crystal  symmetry  case  functional  result
BaSrMgTe3  Cmcm  on the lattice of BaCaMgTe3  DD-PBE0  computed minimum vertical band gap 2.530 eV
Sr2Ir2GaSi  P4mm, tetragonal  -  TPSS  computed band gap 0.0 eV